Ca(HF)(AsF6)2 [P21/c], Se on As's site by the study of a defect in HSE06 (on r²SCAN's structures) → EC − ED of the dopant (HSE06) 3.94 eV, HSE06 defect acceptor level above the VBM 4.11 eV, distance of the deepest charge transition level from the closer band edge, calculated with HSE06 3.94 eV
tetragonal cesium pertechnetate, fluorine substitutional on oxygen by the study of a defect in HSE06 (on r²SCAN's structures) → EC − ED of the dopant (HSE06) 2.03 eV, distance of the deepest charge transition level from the closer band edge, calculated with HSE06 2.03 eV
scheelite-type strontium tungstate, lanthanum substitutional on strontium by the study of a defect in HSE06 (on r²SCAN's structures) → EC − ED of the dopant (HSE06) 0.90 eV, distance of the deepest charge transition level from the closer band edge, calculated with HSE06 0.90 eV